1. WMoTe2Se2 (P-3m1): r2SCAN+rVV10 E_form -0.42 eV per atom
2. ZrAl2Si (Cmcm, orthorhombic): r2SCAN E_form -0.44 eV per atom
3. Cs3Pb2MgF9 (P-3m1, trigonal): r2SCAN E_form -2.98 eV per atom
4. BaPuBr4 (C2/c): r2SCAN+rVV10 E_form -2.22 eV per atom
5. PbUS3 (Pnma, orthorhombic): r2SCAN+rVV10 E_form -1.30 eV per atom
6. PdAuZn (Cm, monoclinic): r2SCAN E_form -0.38 eV per atom
7. Ba2SnGeN (P21/m, monoclinic): r2SCAN+rVV10 E_form -0.77 eV per atom
8. C7H6ClFO3S (P21/c, monoclinic): r2SCAN+rVV10 E_form -0.43 eV per atom
9. Y5Se (Cm): r2SCAN E_form -0.55 eV per atom
10. RbY5Po8 (C2/m, monoclinic): r2SCAN+rVV10 E_form -1.34 eV per atom
11. PuPd5 (Cmmm, orthorhombic): r2SCAN E_form -0.52 eV per atom
12. BaNb2O6 (C2/m): r2SCAN E_form -3.08 eV per atom
13. VW2MoCr (P21/m, monoclinic): r2SCAN E_form 0.03 eV per atom
14. SrCa2LaS4 (P2/m, monoclinic): r2SCAN E_form -2.40 eV per atom
15. Zr6MoBi2 (P-62m, hexagonal): r2SCAN E_form -0.29 eV per atom
16. Mg2Pd6Pt (P42/mnm, tetragonal): r2SCAN E_form -0.44 eV per atom